Formula & Space group & Functional & Computed width of the largest electronic gap close to E$_F$ [eV] & Computed highest occupied to lowest unoccupied eigenvalue gap [eV] \\
\hline
PbS$_5$Sn$_4$ & I4, no. 79 & HISS & 0.607 & 0.607 \\